First-principles data

| Compound | Space group | System | Theory | Result |
|---|---|---|---|---|
| Mn4FeNi3Ge4 | Imm2 | - | HSE06 | density of states within about 0.4 eV of the Fermi level 0.232 states/eV per atom; spin polarisation near the Fermi level -10.77 %; largest spin moment on one atom 3.892 μB |
| CsVP2S7 | C2 | neutral S-site vacancy (v_{S}) (site 4 of 4), pure-element reservoirs, 33-atom supercell | PBEsol | formation energy 1.22 eV |